DFT results

With r2SCAN, we obtain for LuHf5 [P-62m, no. 189] a net magnetic moment μ of 0.00 Bohr magnetons per atom.
With r2SCAN+U, we obtain for LiSrFeF6 [P21/c, no. 14] (remark: the magnetic order is undecided) a net magnetic moment μ of 0.00 Bohr magnetons per atom.
With PBE, we obtain for Zr3Cu4Ge4 [Immm, no. 71] a net magnetic moment μ of 0.00 Bohr magnetons per atom.
With PBE, we obtain for Mg2NiSn [F-43m] a net magnetic moment μ of 0.00 Bohr magnetons per atom.
With r2SCAN+rVV10, we obtain for BaRu2O5F2 [C2, no. 5] a net magnetic moment μ of 0.00 Bohr magnetons per atom.
With r2SCAN+rVV10, we obtain for K2PdBr4Cl2 [I4/mmm, no. 139] a net magnetic moment μ of 0.00 Bohr magnetons per atom.
Calculations on KRuWO6 [F-43m, no. 216] with r2SCAN yield a net magnetic moment μ of 0.00 Bohr magnetons per atom.
With r2SCAN+rVV10, we obtain for Rb2Tl2Al3F13 [C2/m, no. 12] a net magnetic moment μ of 0.00 Bohr magnetons per atom.
With r2SCAN+rVV10, we obtain for HgSe6Br2 [C2/m] a net magnetic moment μ of 0.00 Bohr magnetons per atom.
Calculations on PdO2 [P-3m1, no. 164] with r2SCAN+rVV10 yield a net magnetic moment μ of 0.00 Bohr magnetons per atom.
Calculations on Ca3BiS3Br3 [R-3m] with r2SCAN+rVV10 yield a net magnetic moment μ of 0.00 Bohr magnetons per atom.
With r2SCAN, we obtain for ReOsAl2 [P4/nmm, no. 129] a net magnetic moment μ of 0.00 Bohr magnetons per atom.